First-principles data

the reaction CH3OH* → CH3O* + H* on Ru(10-15) precovered with 8.9 O per nm², 1.35 nm² cell; harmonic transition-state theory on optB88-vdW//rev-vdW-DF2 (remark: the same calculation in rev-vdW-DF2 missed its lab check on clean surfaces' barriers; the layer rearranges into a higher form than its reference, and a lower one may exist; the search may have missed a lower arrangement of the layer; any barrier to entering the layer is left out); decadic logarithm of the reactive sticking coefficient at 300 °C in the absence of blocking by the layer: -4.4